{"formula": "fragmentation of gaseous SiF(OH)3 into SiF(OH)2 and OH⁻ upon electron capture", "xc": "ωB97M-V//ωB97X-D3(BJ)", "remark": "not checked against measurements", "thermochemical threshold energy at 0 K [eV]": 4.21}
{"formula": "unsupported (0001) nanosheet of 3 cation layers taken from the wurtzite polymorph of ZnO (P6_3mc)", "case": "2×2 cell, with 1 × (O²⁻ added on the positive face and O²⁻ taken off on the negative face) per 36 Å² cell", "xc": "HSE06 on r2SCAN+rVV10 geometries", "remark": "not checked against measurements; the k-mesh can miss a band edge", "electron affinity (from the bulk band edge, polarization's positive face) [eV]": 5.01, "electron affinity (from the bulk band edge, polarization's negative face) [eV]": 5.12}
{"formula": "formation of HI* and Al* from AlI* and H* on Mo(321)", "xc": "harmonic transition-state theory on optB88-vdW//rev-vdW-DF2", "remark": "the same calculation in rev-vdW-DF2 missed its lab check on barriers; no saddle, and the path may rise further", "log10 of the forward rate constant in s⁻¹ (200 °C, per site at unit coverages)": -9.1, "log10 of the forward rate constant in s⁻¹ (300 °C, per site at unit coverages)": -5.1, "log10 of the forward rate constant in s⁻¹ (400 °C, per site at unit coverages)": -2.3}
{"formula": "gas-phase oxidative addition Rh(MeCp) + H2 → RhH2(MeCp)", "xc": "PW6B95-D3(BJ) on a saddle from the learned potential OrbMol-v2", "remark": "not checked against measurements; DFT didn't confirm this saddle", "transition-state electronic energy relative to the separated reactants (triplet path, step 1 of 2) [kJ/mol]": -4.8, "transition-state electronic energy relative to the separated reactants (triplet path, step 2 of 2) [kJ/mol]": -45.4}
{"formula": "amorphous SiO2 with 4.1×10¹⁴ OH/cm²", "case": "reaction O-H* + Mo(PhEt)2 → O-Mo(PhEt)(PhEt·H)* (Mo(PhEt)2 = bis(ethylbenzene)molybdenum) at a full inhibitor layer of bis(dimethylamino)dimethylsilane (bound by SiMe2(NMe2)2 + H* → SiC4H12N* + C2H7N; 2.1 per nm²), less one molecule per cell,, supercell area of 1.45 nm²", "xc": "ωB97M-V//r2SCAN+rVV10", "remark": "not checked against measurements; a lower path may exist; a spectator ligand has slipped on or left its metal; an unconfirmed saddle; one patch of a glass that a learned potential made; the reference layer relaxed to a lower form; the slab has a lower form", "transition-state energy (relative to the separated reactants) [eV]": 1.69, "activation barrier (from the adsorbed state) [eV]": 2.75}
{"formula": "NH3* → NH2* + H* on EtCp-precovered Ir(111) (1.2 EtCp/nm²)", "case": "A = 1.61 nm²", "xc": "harmonic transition-state theory on r2SCAN+rVV10//rev-vdW-DF2", "remark": "the same calculation in rev-vdW-DF2 missed its lab check on clean surfaces' barriers; any barrier to entering the layer is left out", "log10 of the reaction probability per collision from the gas (300 °C, if the layer doesn't block it)": -2.9}
{"formula": "Ni(C2H5)Cl(a) → Ni(C2H4)Cl(a) + H(a) on NiAl(110)-Al/Ni", "xc": "RPBE//rev-vdW-DF2", "remark": "the barrier may be too low, as DFT didn't follow the whole path", "activation barrier from the adsorbed reactant [eV]": 0.52}
{"formula": "low-density a-InGaZnO4 model with ρ = 5.53 g·cm⁻³", "case": "O atom (bonded to 3 In at 2.09 to 2.17 Å), melt-quench model no. 1, without defects", "xc": "DFT (r2SCAN)", "remark": "such values missed their lab check; a learned potential made the glass", "quadrupole coupling C_Q of ¹⁷O [MHz]": 5.92, "field-gradient asymmetry η": 0.12}